Simulation summary

formula  space group  theory  result
ScPd6Bi  P4/mmm  r2SCAN  ε″ (interband, 3 eV) 16; ε″ (interband, 5 eV) 7.3
MnBiSe2Br  Pnma, #62  HSE06  calculated VBM–CBM gap 2.24 eV
Ag4InSn  F-43m  r2SCAN  electronic density of states N(EF) with SO coupling 0.30 per eV per atom
Cs4SeS  P4/mmm  r²SCAN+rVV10  effective mass of holes in the a–b plane 2.6 m_0; hole effective mass along [001] 3.0 m_0
Zn3Mg6Sr  P2_1/m, #11  r2SCAN  C11 70.0 GPa; C12 27.4 GPa; C13 23.6 GPa; C22 86.0 GPa; C23 24.0 GPa; C33 68.1 GPa
RbAgZn2Cl6  C2/c  r²SCAN+rVV10 shifted to the HSE06 gap  long-wavelength limit of the optical refractive index n∞ 1.69; electronic dielectric constant 2.86; n at 589 nm 1.71; birefringence Δn at long wavelengths 0.026; birefringence at 589 nm 0.028; Abbe number Vd 41
Cr2Ti3NbP6O24  P1, #1  r²SCAN+U  C11 194 GPa; C12 107 GPa; C13 93.5 GPa; C22 205 GPa; C23 99.8 GPa; C33 195 GPa
InAu2Sc  Fm-3m, #225  r2SCAN  ΔEf -0.69 eV per atom
C6H4Br2S  P2_1/c, #14  r²SCAN+rVV10 shifted to the HSE06 gap  real part of the refractive index for E ∥ b at 589 nm 1.82; index of refraction along c at a wavelength of 589 nm 1.93; refractive index at 589 nm normal to the bc plane 2.45
RaBF4Cl  Pmn2_1, #31  r2SCAN  calculated minimum vertical gap between the valence and conduction bands 6.34 eV; calculated Eg (with SOC) 6.31 eV
Ta2NbPt8  C2/m  r2SCAN  R(450 nm) 55 %; R(550 nm) 54 %; R(633 nm) 56 %; R(650 nm) 56 %
GaZnTiHf  I-4m2, #119  r2SCAN  ΔEf -0.37 eV per atom